DFT results

## Li3Mg13 (Amm2)
r2SCAN meta-GGA results
hyperbolic spectral bandwidth Δ(ħω): 0.00 eV
average interband ε₂ between 800 and 2500 nm: 55

## S2Sc6Se3Zn (C2/m)
r2SCAN meta-GGA results
hyperbolic spectral bandwidth Δ(ħω): 0.00 eV
average interband ε₂ between 800 and 2500 nm: 21

## AsLa8P3Te4 (R-3m)
r2SCAN+rVV10 results
hyperbolic spectral bandwidth Δ(ħω): 0.11 eV
average interband ε₂ between 800 and 2500 nm: 5.5

## intermetallic Zr2PtGa (P21/m)
r2SCAN meta-GGA results
hyperbolic spectral bandwidth Δ(ħω): 0.00 eV
average interband ε₂ between 800 and 2500 nm: 37

## Y2Ni4RhSi3 (P-4m2)
r2SCAN meta-GGA results
hyperbolic spectral bandwidth Δ(ħω): 0.00 eV
average interband ε₂ between 800 and 2500 nm: 33

## intermetallic La2AgAu3 (Imm2)
r2SCAN meta-GGA results
hyperbolic spectral bandwidth Δ(ħω): 0.00 eV
average interband ε₂ between 800 and 2500 nm: 34

## silver zinc antimonide AgZnSb (C2/m)
r2SCAN meta-GGA results
hyperbolic spectral bandwidth Δ(ħω): 0.00 eV
average interband ε₂ between 800 and 2500 nm: 14

## TiPd2Al3 (P4/mmm)
r2SCAN meta-GGA results
hyperbolic spectral bandwidth Δ(ħω): 0.00 eV
average interband ε₂ between 800 and 2500 nm: 38

## intermetallic LaPd5Ga2 (Immm)
r2SCAN meta-GGA results
hyperbolic spectral bandwidth Δ(ħω): 0.00 eV
average interband ε₂ between 800 and 2500 nm: 31

## intermetallic ZrPd2Zn2 (C2/m)
r2SCAN meta-GGA results
hyperbolic spectral bandwidth Δ(ħω): 0.00 eV
average interband ε₂ between 800 and 2500 nm: 30

## intermetallic Ti9GaAl2 (P4/mmm)
r2SCAN meta-GGA results
hyperbolic spectral bandwidth Δ(ħω): 0.00 eV
average interband ε₂ between 800 and 2500 nm: 50

## intermetallic Zn5Al3 (Cmmm)
r2SCAN meta-GGA results
hyperbolic spectral bandwidth Δ(ħω): 0.00 eV
average interband ε₂ between 800 and 2500 nm: 22